Simulation summary

ZnMn3Sc8O16 in P-4m2, (001) surface
functional: PET-MAD
adsorption energy of whole H2 by a learned potential, which relaxed the structures: -0.07 eV

Co<sub>4</sub>Ge<sub>3</sub>As in Pm, No. 6, (011) face
functional: PET-MAD
adsorption energy of whole H2 by a learned potential, which relaxed the structures: -0.26 eV

HfGaGe in Cmcm, No. 63, (010) face
functional: PET-MAD
adsorption energy of whole H2 by a learned potential, which relaxed the structures: -0.27 eV